DFT results

We ran optB88-vdW//r2SCAN+rVV10 on the reaction Hf(NMe2)4 → C8H23HfN4* + H* (by C-H scission; Hf(NMe2)4 = tetrakis(dimethylamido)hafnium) at a full inhibitor layer of diethyl sulfide (bound by Et2S → C2H5S* + C2H5*; 2.5 per nm²), less one molecule per cell, on bare Ru(0001) (1.57 nm² cell) (remark: not checked against measurements; the inhibitors move aside, over an unknown barrier) and found that its transition-state energy (relative to the separated reactants) is -0.58 eV, its activation barrier (from the adsorbed state) is 0.78 eV and its shift of the transition-state energy by the inhibitor (inhibited less uninhibited surface, each at its best site) is 2.15 eV.
We ran rev-vdW-DF2//r2SCAN+rVV10 on the reaction O-H* + Ru(tmm)(CO)3 → O-Ru(CO)3(tmm·H)* (Ru(tmm)(CO)3 = tricarbonyl(trimethylenemethane)ruthenium) at a full inhibitor layer of methanesulfonic acid (bound by MeSO3H + OH* → CH3SO3* + H2O; 0.7 per nm²) on amorphous SiO<sub>2</sub> with a methylated surface, used as a model of SiOCH, having 2.8 Si-CH<sub>3</sub> and 1.4 OH per square nanometer (1.45 nm² cell) (remark: not checked against measurements; one patch of a glass that a learned potential made; the slab may have a lower form) and found that its transition-state energy (relative to the separated reactants) is 2.01 eV, its activation barrier (from the adsorbed state) is 2.42 eV, its shift of the transition-state energy by the inhibitor (inhibited less uninhibited surface, each at its best site) is 1.54 eV and its reaction energy (from the separated reactants to the adsorbed products) is 1.05 eV.
When the reaction Hf(NMe2)4 → Hf(NMe2)3* + NMe2* (Hf(NMe2)4 = tetrakis(dimethylamido)hafnium) at a full inhibitor layer of butylphosphonic acid (bound by BuPO3H2 → PC4H10O3* + ½ H2; 5.9 per nm²), less one molecule per cell, on bare molybdenum(110) (1.54 nm² cell) is calculated with r2SCAN+rVV10 (remark: not checked against measurements; a structure isn't fully relaxed; a surface atom is drawn up, over an unknown barrier; from a constrained structure, not a true saddle; the inhibitors move aside, over an unknown barrier; the reference layer relaxed to a lower form), the transition-state energy (relative to the separated reactants) is 8.63 eV, the activation barrier (from the adsorbed state) is 9.26 eV and the shift of the transition-state energy by the inhibitor (inhibited less uninhibited surface, each at its best site) is 11.83 eV.
We ran rev-vdW-DF2//r2SCAN+rVV10 on the reaction [C5H14NSi]* + Mo(NMe2)4 → NMe2* + [C5H14NSi]Mo(NMe2)3* (Mo(NMe2)4 = tetrakis(dimethylamido)molybdenum) at a full inhibitor layer of (dimethylamino)trimethylsilane (bound by SiMe3(NMe2) → SiC5H14N* + ½ H2; 2.0 per nm²) on bare tungsten(110) (1.48 nm² cell) (remark: not checked against measurements) and found that its transition-state energy (relative to the separated reactants) is 2.24 eV, its activation barrier (from the adsorbed state) is 2.77 eV and its reaction energy (from the separated reactants to the adsorbed products) is 0.54 eV.
When the reaction P-O + NH3 → P-NH2 + H-O of one molecule with one P-O bond in PSG with a cation fraction P/(P + Si) of 1/9 (model Si<sub>32</sub>P<sub>4</sub>O<sub>74</sub>) (lowest found in a search over such bonds) is calculated with rev-vdW-DF2 on r2SCAN+rVV10 geometries (remark: barely checked against measurements; the glass is a bond-switching model; probably about 0.2 eV too low, to judge by coupled cluster on molecules; a higher saddle may lie on the way), the transition-state energy (relative to the free gas and the empty glass) is 0.92 eV.
We ran rev-vdW-DF2 on r2SCAN+rVV10 geometries on the reaction Si-O + HCl → Si-Cl + H-O of one molecule with one Si-O bond in organosilicate glass (SiCOH) with one methyl group to three Si (modelled as Si30C10O55H30) (lowest found in a search over such bonds) (remark: barely checked against measurements; the glass is a bond-switching model; probably about 0.2 eV too low, to judge by coupled cluster on molecules) and found that its transition-state energy (relative to the free gas and the empty glass) is 0.78 eV.
We ran r2SCAN+rVV10 on the reaction O-H* + Ir(acac)3 → O-Ir(acac)2* + Hacac (first ligand exchange) on hydroxylated monoclinic HfO<sub>2</sub>(-111) with 2.3 terminal and 2.3 bridging OH/nm² (1.31 nm² cell) (remark: this method missed its lab check on barriers; a structure isn't fully relaxed; crowded by its periodic images) and found that its transition-state energy (relative to the separated reactants) is 0.37 eV.
We ran optB88-vdW//r2SCAN+rVV10 on the reaction F* + MoOCl4 → Cl* + MoOFCl3 on F-terminated amorphous Al<sub>2</sub>O<sub>3</sub> (7.2 F nm⁻²) (1.11 nm² cell) (remark: r2SCAN+rVV10 missed its lab check on barriers; a lower path may exist; one patch of a glass that a learned potential made; the slab has a lower form) and found that its transition-state energy (relative to the separated reactants) is -0.29 eV.